1. bixbyite In2O3 (Ia-3), Te atom occupying an O lattice site (Te_O), charge +1, spin 1/2, about C1 symmetry, nucleus: In with 5 O at 2.08 to 2.28 Å and 1 Te at 3.06 Å, 3.06 Å from the atom with the most spin: hybrid DFT (HSE06) (remark: this charge is never the stable one) ¹¹⁵In nuclear quadrupole coupling constant 172 MHz, quadrupolar asymmetry parameter η_Q 0.57, spin density integrated over the atom's Voronoi cell 0.086 electrons, s-projected spin magnetization within the atom's PAW sphere 0.020 electrons, PAW-sphere p spin population of the atom 0.017 electrons, d-orbital spin population in the atom's PAW sphere 0.009 electrons